## S (Cmme), pressure: 8 GPa
HSE06+D3 results
theoretical smallest direct gap: 0.992 eV

## La2NiInC (P4/mmm)
HISS results
remark: doubtful: a missing or small moment may come from starting with too little spin, or none
D(E) averaged from about 0.2 eV below to about 0.2 eV above EF: 0.591 states/eV per atom

## Lu10CuAu (I4/mmm)
r2SCAN meta-GGA results
volume per atom: 26.6 Å3/atom

## half-Heusler MgPtSb (F-43m)
r2SCAN meta-GGA results
remark: without LO-TO splitting
maximum zone-center phonon frequency (no LO-TO splitting): 239 1/cm

## InAlPAs (Pmm2), +1% biaxial strain in the (001) plane
GGA-PBEsol results
remark: without LO-TO splitting
maximum zone-center phonon frequency (no LO-TO splitting): 393 1/cm

## Be2SnZn2Te5 (Imm2)
DSH results
theoretical E_gap: 1.11 eV

## NaLi3Be2S4 (Cm), pressure: 4 GPa
HSE06 hybrid DFT results
volume per atom: 14.5 Å3/atom

## Pd2AuCu (P4/mmm)
r2SCAN-L results
D(E) averaged from about 0.2 eV below to about 0.2 eV above EF: 0.687 states/eV per atom
average Fermi velocity: 4.410 10⁵ m/s

## Mg2CdZn2Se5 (R3m), +0.5% biaxial strain in the (0001) plane
GGA-PBEsol results
remark: without LO-TO splitting
maximum zone-center phonon frequency (no LO-TO splitting): 315 1/cm

## C11b HfPd2
PET-OMAD-S (machine-learned potential) results
volume per atom: 16.5 Å3/atom

## Ca2LaRuO6 (P-1)
r2SCAN+SOC results
remark: not the ground state
largest single-site spin moment (m_max): 2.109 μB
magnitude of the largest atomic orbital magnetic moment: 0.022 μB

## Pt2S2SeTe (Pm)
vdW-DF3-opt1 results
D(E) averaged from about 0.2 eV below to about 0.2 eV above EF: 0.259 states/eV per atom

## Ta2PtPd (Cmmm)
BEEF-vdW results
D(E) averaged from about 0.2 eV below to about 0.2 eV above EF: 0.707 states/eV per atom
average Fermi velocity: 5.079 10⁵ m/s
GH: 91.09 GPa
VRH-averaged elastic modulus E: 239.9 GPa
νH: 0.317
longitudinal acoustic velocity (polycrystalline average): 4.519 km s⁻¹

## RbMgH2F (P4/mmm), uniaxial strain ∥ [110]: +1.5%
PBEsol+D4 results
lowest ω_opt(Γ) (< 0 if imaginary): 151.4 1/cm
average electronic part of the relative permittivity: 3.147
orientationally averaged refractive index in the long-wavelength limit: 1.774

## Mg2LaBiO6 (R-3)
HSE06 hybrid DFT results
theoretical E_gap: 3.66 eV

## ZrGeO4 (C2/m)
r2SCAN meta-GGA results
theoretical E_gap: 4.46 eV

## La2InFeO6 (R-3)
r2SCAN+rVV10 results
remark: not the ground state; doubtful
average electron effective mass: 4.32 mₑ

## Mg2Pd3Ga (P-3m1)
r2SCAN+SOC results
D(E) averaged from about 0.2 eV below to about 0.2 eV above EF: 0.371 states/eV per atom

## Mg2Ni (C2/m)
HSE06 hybrid DFT results
D(E) averaged from about 0.4 eV below to about 0.4 eV above EF: 0.386 states/eV per atom
highest Γ-point phonon frequency of the simulation cell: 303.3 1/cm

## Ti4NbCo5 (P4/mmm), pressure: 3 GPa
SevenNet-0 (machine-learned potential) results
volume per atom: 13.2 Å3/atom

## ScZr2Mg (I-4m2)
r2SCAN meta-GGA results
in-plane ρ0 × λ (⊥ c): 12.76 10⁻¹⁶ Ω m²
out-of-plane (c-axis) ρλ product: 13.78 10⁻¹⁶ Ω m²

## Cu7Ge (Fm-3m), under +1.5% shear between [110] and [001]
PET-OMAD-S (machine-learned potential) results
strain energy Es: 0.586 meV/atom
shear stress: 1.064 GPa

## MnNi3S4 (P-43m)
PET-OMat-S (machine-learned potential) results
remark: without LO-TO splitting
maximum zone-center phonon frequency (no LO-TO splitting): 426 1/cm

## TiAu2Ga (Fm-3m)
r2SCAN meta-GGA results
theoretical E_gap: 0.00 eV